| compound | system | functional | remark | result |
|---|---|---|---|---|
| CHCHCH(ads) on the mixed Ni–Si termination of NiSi(010) (unit cell edges b < a < c) | - | rev-vdW-DF2 | - | shortest bond from adsorbate C to surface Si 1.88 Å; shortest bond from adsorbate C to surface Ni 2.11 Å; longest C-H bond length within the adsorbate 1.11 Å; longest C-C bond length within the adsorbate 1.50 Å |
| CHCHN/CoSi2(110) with mixed Co/Si termination | - | rev-vdW-DF2 | - | shortest bond from adsorbate C to surface Si 1.96 Å; shortest bond from adsorbate C to surface Co 2.01 Å; shortest bond from adsorbate N to surface Si 1.81 Å; C-H bond length within the adsorbate 1.10 Å; C-C bond length within the adsorbate 1.43 Å; C-N bond length within the adsorbate 1.33 Å |
| C2H2 adsorbed on Ru/Si-terminated CsCl-type RuSi(110) precovered with 9.3 SiCl per nm² | A = 0.97 nm² | rev-vdW-DF2 | the surface itself rearranges; the layer rearranges into a lower form than its reference; the layer has a lower arrangement that the search missed | shortest bond from adsorbate C to surface Si 1.87 Å; shortest bond from adsorbate C to surface Ru 2.23 Å; longest C-H bond length within the adsorbate 1.11 Å; C-C bond length within the adsorbate 1.46 Å |
| CpH adsorbed on Si-terminated NiSi2(111) precovered with 15.6 Si per nm² | A = 1.15 nm² | rev-vdW-DF2 | the surface itself rearranges; the layer rearranges into a lower form than its reference | shortest bond from adsorbate C to surface Si 1.95 Å; longest C-C bond length within the adsorbate 1.55 Å |
| CH2OH adsorbed on Si-terminated ZrSi2(021) (axes c < a < b) | - | rev-vdW-DF2 | - | shortest bond from adsorbate C to surface Si 1.93 Å; shortest bond from adsorbate O to surface Zr 2.34 Å; C-H bond length within the adsorbate 1.10 Å; C-O bond length within the adsorbate 1.47 Å; O-H bond length within the adsorbate 0.98 Å |
| CH3NCH adsorbed on Si-terminated IrSi(011) (axes b < a < c) precovered with 7.6 Si per nm² | 1.57 nm² cell | rev-vdW-DF2 | - | shortest bond from adsorbate C to surface Si 1.96 Å; shortest bond from adsorbate N to surface Si 1.79 Å; longest C-H bond length within the adsorbate 1.11 Å; longest C-N bond length within the adsorbate 1.45 Å |